DFT results

Crystal & Symmetry & Case & Method & N(E) within ~0.4 eV of E$_{F}$ [states/eV per atom] \\
\hline
SnCd$_{4}$Se$_{2}$Te$_{3}$ & C2, no. 5 & - & LDA & 0.207 \\
YPt9Ga2 & P4/mmm & - & AM05 & 0.575 \\
Al$_{3}$Au$_{7}$La$_{2}$ & P2/m, no. 10 & - & LDA & 0.469 \\
CsAgCl3 & I4/mmm & neutral Ag vacancy (6-fold site), 40-atom cell & HSE & 0.240 \\